DFT results

r2SCAN with a full core hole run on low-density a-InGaZnO₄ model with ρ = 5.53 g·cm⁻³, O atom (of a hydroxyl; neighbours Ga at 1.91 Å (which has 4 O), In at 2.08 Å (5 O); H at 0.989 Å; 0.99 Å from the defect) at interstitial H (charge +1; as a hydroxyl; nearest metals Ga at 2.4 Å, Ga at 2.5 Å, In at 2.7 Å, Ga at 2.8 Å and In at 3.5 Å), 1 eV broadening applied, energy calibrant: measured ZnO peak (remark: not checked against measurements; a learned potential made the glass) finished: O K-edge XANES peak height (absolute cross section, peak 1 of 2) = 0.97 Mb, oxygen K-edge photoabsorption cross section at peak 2 of 2 = 1.44 Mb
r2SCAN with half a core hole run on amorphous In-Ga oxide (In:Ga = 1:5), O atom (neighbours Ga at 1.84 Å (which has 4 O), Ga at 1.84 Å (4 O), Ga at 1.96 Å (5 O); 2.37 Å from the defect) at an O vacancy (charge +2; the missing O was bonded to 3 Ga; nearest metals Ga at 2.1 Å, Ga at 2.3 Å, Ga at 2.7 Å, Ga at 2.7 Å and Ga at 3.8 Å), 1 eV broadening, energy scale calibrated to ZnO's measured peak (remark: not checked against measurements; a learned potential made the glass) finished: O K-edge XANES peak height (absolute cross section, peak 1 of 2) = 1.46 Mb, oxygen K-edge photoabsorption cross section at peak 2 of 2 = 0.82 Mb